{"compound": "ordered AgCuAl₀.₅In₀.₅GaSe₂Te₂", "space_group": "#5", "system": "ε_biax = -1% in the (100) plane", "method": "DFT-PBEsol", "strain-induced change in total energy [meV per atom]": 1.621, "mean in-plane stress σ∥ (positive = tensile) [GPa]": -0.945}
{"compound": "Co₃Ni", "space_group": "#187", "system": "(0001)-plane biaxial strain: +1%, cell clamped out of plane", "method": "MEAM (force field)", "strain-induced change in total energy [meV per atom]": 3.197, "mean in-plane stress σ∥ (positive = tensile) [GPa]": 4.520}